formula, symmetry, theory, result, experiment
orthorhombic Sr2ScGaO5, Cmc21, r2SCAN meta-GGA, magnitude of e²qQ/h at the Ga site 27.3 MHz; maximum gallium nuclear quadrupole resonance (NQR) frequency 14.4 MHz, -
tetragonal Sr2PtBiN, P4/mmm, r2SCAN+rVV10, ε1 at 633 nm 3.7; imaginary part of the relative permittivity at 633 nm 4.9, -
Sr2GeSe3, C2/c, HSE06 hybrid DFT, calculated minimum vertical gap between the valence and conduction bands 2.92 eV; calculated band gap with SOC 2.78 eV, -
monoclinic C10H13BiI2O2, C2/c, r2SCAN+rVV10 shifted to the HSE06 gap, energy at which direct absorption first reaches 1 per micrometre 3.64 eV; calculated E_onset − Eg 0.03 eV; energy at which direct absorption first reaches 10 per micrometre 3.70 eV; α at 589 nm (direct transitions only) 0.00 per μm; ideal solar cell efficiency for a 0.5 μm thick absorber with direct absorption only 0.8 %, -
monoclinic K2CdP2O7, C2/c, HSE06 hybrid DFT, calculated energy gap 5.91 eV, -
BaAg2AlF8, P-1, r2SCAN meta-GGA, shortest Al–F bond length 1.80 angstrom; shortest Ag–F bond length 2.14 angstrom; shortest Ba–F bond length 2.71 angstrom, -
Se, Pbam, HSE06 hybrid DFT, calculated energy gap 0.00 eV, "Se (hexagonal, P3121): band gap = 1.74 eV (300 K)"
cubic SrAmHfTiO6, F-43m, r2SCAN+U, Ti 3d orbital occupancy per atom 1.9; EF-referenced center of mass of the occupied Ti 3d partial DOS -6.21 eV; O 2p orbital occupancy per atom 5.0; EF-referenced center of mass of the occupied O 2p partial DOS -5.28 eV, -